| Crystal | System | Method | Remark | Residual outward Ek of escaped Si (est., E_recoil = 27.43 eV) [eV] | est. post-escape outward K.E. of SiI (recoil energy 28.98 eV) [eV] | est. post-escape outward K.E. of SiI (recoil energy 32.33 eV) [eV] |
|---|---|---|---|---|---|---|
| I-substituted H:Si(100)-(2×1) (6.8 I/nm² replacing H, originally one H per dimer atom) | recoil ejection of SiI from the surface, kick along the outward normal to the group SiI as a whole, which has 3 Si-Si bonds to the surface and whose Si lies 2.45 Å below the highest atom, 1.18 nm² cell at 0 K | r²SCAN molecular dynamics | not checked against measurements | 2.03 | 19.71 | 23.86 |